As measured, WTe2 (Pmn21) has a formation enthalpy of -38 kJ/mol (single crystal, 298.15 K, fluorine combustion calorimetry). With r²SCAN+D4, we obtain for 2H-tungsten ditelluride a ΔEf of -0.09 eV/atom.
Calculations on VNi2Be (Fm-3m) with r2SCAN yield an atomic volume of 10.6 Å³ per atom.
Calculations on rhombohedral BiGaO3 (R3c, #161) with r²SCAN+rVV10 yield a net spin moment of 0.00 μB per atom.
With r²SCAN+rVV10, we obtain for monoclinic Na2PdO2 (C2/m, #12) an atomic volume of 12.7 Å³ per atom.
With r²SCAN+U, we obtain for Fe5F12 (Cmmm) a ΔEf of -2.54 eV/atom.
With r2SCAN, we obtain for rhombohedral La2Ni6Be11 (R-3m, #166) a modulus of rigidity (G) of 56.1 GPa and a Young's modulus of 146 GPa.
With r²SCAN+U, we obtain for NiTa2O6 (P21/c) a ΔEf of -2.78 eV/atom.
With r2SCAN, we obtain for monoclinic RbMnFeS3 (C2/m, #12) a net spin moment of 0.00 μB per atom.